La2Mg4PtAg [Amm2] by r²SCAN → shortest Mg–Pt distance 2.79 Å, shortest Mg–Ag distance 2.87 Å, shortest La–Pt distance 2.98 Å, shortest La–Ag distance 3.02 Å
Ta<sub>2</sub>NbSe<sub>6</sub> [C2/m, No. 12] by r2SCAN+rVV10 → shortest Ta–Se distance 2.50 Å, shortest Nb–Se distance 2.63 Å
RbZn(HSeO<sub>3</sub>)<sub>2</sub>Br [P2/c, No. 13] by r²SCAN → shortest H–O distance 1.00 Å, shortest Se–O distance 1.68 Å, shortest Zn–O distance 2.02 Å, shortest Zn–Br distance 2.45 Å, shortest Rb–O distance 2.98 Å
Ti<sub>5</sub>Ge<sub>3</sub> [I4/mcm, No. 140] by r²SCAN → first-neighbor distance r(Ge–Ge) 2.56 Å, shortest Ti–Ge distance 2.59 Å
F6RhTi [P-1] by r2SCAN+U → shortest Ti–F distance 1.84 Å, shortest Rh–F distance 2.03 Å
Sc<sub>5</sub>IrPd<sub>2</sub> [I4/mcm, No. 140] by r²SCAN → first-neighbor distance r(Pd–Pd) 2.57 Å, shortest Sc–Pd distance 2.60 Å, shortest Sc–Ir distance 2.83 Å
YPt<sub>2</sub>Al<sub>3</sub> [P6/mmm, No. 191] by r²SCAN → shortest Pt–Al distance 2.56 Å, shortest Y–Pt distance 2.99 Å
BaSrSbI [R3m, No. 160] by r2SCAN+rVV10 → shortest Sr–Sb distance 3.25 Å, shortest Ba–Sb distance 3.37 Å, shortest Sr–I distance 3.59 Å
Nb4CoNi [P4/mcc] by r²SCAN → first-neighbor distance r(Co–Co) 2.46 Å, first-neighbor distance r(Ni–Ni) 2.46 Å, shortest Nb–Co distance 2.60 Å
CaAl<sub>3</sub>(BO<sub>3</sub>)<sub>4</sub> [R32, No. 155] by r²SCAN → shortest B–O distance 1.36 Å, shortest Al–O distance 1.84 Å, shortest Ca–O distance 2.38 Å
La<sub>13</sub>Ga<sub>2</sub> [P-1, No. 2] by r²SCAN → shortest La–Ga distance 3.10 Å, first-neighbor distance r(La–La) 3.39 Å
Na2V3O7 [P-3] by r2SCAN+U → shortest V–O distance 1.63 Å, shortest Na–O distance 2.33 Å
CsCrSnF6 [Cm] by r2SCAN+U → shortest Cr–F distance 1.85 Å, shortest Sn–F distance 2.21 Å, shortest Cs–F distance 2.97 Å
Mg<sub>2</sub>Au<sub>6</sub>Ga [P4<sub>2</sub>/mnm, No. 136] by r²SCAN → shortest Au–Ga distance 2.65 Å, shortest Mg–Au distance 2.77 Å
C14H26CuO20S2 [P-1] by r2SCAN+rVV10 → shortest H–O distance 0.98 Å, shortest H–C distance 1.08 Å, shortest C–O distance 1.23 Å, first-neighbor distance r(C–C) 1.38 Å, shortest O–S distance 1.47 Å, shortest Cu–O distance 1.96 Å
KCuBr<sub>3</sub> [P2<sub>1</sub>/c, No. 14] by r2SCAN+U+rVV10 → shortest Cu–Br distance 2.42 Å, shortest K–Br distance 3.22 Å